zircon (ZrSiO4), P(O) defect by r2SCAN → r_min(P–O), charge state q = +7 1.50 Å, off-center displacement of P (charge state +7) 1.64 Å, r_min(P–O), charge state q = +5 1.54 Å, off-center displacement of P (charge state +5) 1.53 Å, r_min(P–O), charge state q = +3 1.66 Å, off-center displacement of P (charge state +3) 1.25 Å